DFT results

(101̄) CuMg₂V₂O₈ surface (P2₁/c), O-terminated, with O and O beneath
functional: DFT-r2SCAN
surface energy: 0.95 J/m²

chalcopyrite CuGaS₂, Cu antisite on the Ga site
functional: r2SCAN with HSE06 band edges
remark: further charges may be stable
unpaired electrons (charge 0): 2
unpaired electrons (charge -1): 1
unpaired electrons (charge -2): 0.00

GaF₃ (R3̄c), Sn-for-Ga substitution
functional: r2SCAN with HSE06 band edges
transition level above valence band (+1/0): 6.45 eV
transition level below conduction band (+1/0): 1.30 eV
transition level above valence band (0/-1): 6.59 eV
transition level below conduction band (0/-1): 1.16 eV

(100) Sr₂Pt₄Al₃Sn surface (P4̄m2), SrPt₂AlSn-terminated, with SrPt₂Al₂ beneath and, on the other side, SrPt₂Al₂-terminated, with SrPt₂AlSn beneath
functional: DFT-r2SCAN
mean surface energy: 1.03 J/m²
mean tensile surface stress averaged over directions: 1.2 N/m